| Crystal | System | Theory | Remark | Result |
|---|---|---|---|---|
| reaction MoH2Cp2(g) + 2 NH3(g) → Mo(s) + 4 C2H4(g) + 2 HCN(g) | - | CCSD(T) with measured sublimation enthalpies | - | reaction enthalpy at 298 K 2.94 eV |
| a-SiO$_{2}$ slab with 4.1 surface OH per nm² | reaction O-H* + MoCl5 → O-MoCl4* + HCl at a full inhibitor layer of butyl(dimethylamino)dimethylsilane (bound by SiMe2(nBu)(NMe2) + H* → SiC6H15* + C2H7N; 2.1 per nm²), 1.45 nm² cell, gas at 10 Pa | transition-state theory on r2SCAN+rVV10 | not checked against measurements; from a constrained structure, not a true saddle; one patch of a glass that a learned potential made; the slab has a lower form; with estimated vibrations | Arrhenius activation energy E$_{a}$ with the adsorbed state as initial state, T = 400 °C 1.09 eV; log10 of the prefactor of the reaction from the adsorbed state in s⁻¹ at 400 °C 12.2; log10 of the forward rate constant from the adsorbed state (s⁻¹) at 400 °C 4.1; log10 of the reverse rate constant in s⁻¹ at 400 °C 11.2; log10 of the probability of reaction per gas-surface collision at 400 °C -8.6 |
| reaction SiH$_{2}$(SiH$_{3}$)-SiH$_{3}$ + HCl (Si-Si cleavage, aqueous, Si cluster model) | 3 further explicit waters, etchant at 1 mol/L, its parts already together, direct path with no adduct | r2SCAN-D4/SMD//B3LYP-D4 | this method missed its lab check | Gibbs free energy of association of the separated reactants into the reactant complex at 25 °C 29.5 kJ/mol; Gibbs energy of the transition state relative to the separated reactants (Si-Cl forms, Si-Si breaks and H transfer, 25 °C) 133.0 kJ/mol; relative Gibbs energy of the post-reaction complex (25 °C, separated reactants as zero) -11.0 kJ/mol |
| Al | r2SCAN structure | r2SCAN + Boltzmann transport with a constant mean free path | this method missed its lab check | Hall carrier density at 295 K from the absolute value of the average Hall coefficient 14.3 ×10²² cm⁻³; μ$_{H}$/λ at 295 K (mean free path λ in nm) 0.823 cm2/V·s |
| gaseous SnF(OH) | name: fluoro(hydroxo)tin | ωB97M-V without VV10//ωB97X-D3(BJ) | not checked against measurements | isotropic static electronic polarizability 6.43 Å³ |
| W-O bond breaking by H$_{2}$PO$_{4}$⁻(aq) in WO$_{3}$ modeled as a WO$_{2}$(OH)-OWO$_{2}$OH cluster | 3 further explicit waters, etchant at 1 mol/L, a path on which the metal first binds the new group | ωB97M-V/SMD//B3LYP-D4 | this method missed its lab check; the metal has fewer neighbors than in many solids, so may react far more easily than its film; the metal may hold too few waters; ωB97M-V's barriers on metals are below measured ones; forms with a further bridge, which can be much lower, were left out | Gibbs free energy barrier at 25 °C (largest rise from the reactants or any preceding minimum) 42.3 kJ/mol; log10 of the Eyring rate constant per bond (s⁻¹) at 25 °C and 1 M etchant 5.4 |
| reaction [Zr(OH)$_{2}$(H$_{2}$O)$_{6}$]²⁺ + NH$_{3}$ ⇌ [Zr(NH$_{3}$)(OH)$_{2}$(H$_{2}$O)$_{5}$]²⁺ + H$_{2}$O in aqueous solution | - | LC-ωPBE-D3(BJ)/SMD//B3LYP-D4 with no outer waters | not checked against measurements, and ωB97M-V/SMD's mean absolute error on binding constants is 8.1 log units | log K$_{eq}$ at 25 °C 3.7 |
| Cu$_{2}$O(100) model of the Cu native oxide, with 5.6 bridging OH sites per nm² | TiCl4 adsorbed, 1.43 nm² cell | rev-vdW-DF2//r2SCAN+rVV10 | not checked against measurements; includes a rearrangement of the surface | energy change on adsorption of the intact molecule (negative if bound) -0.93 eV |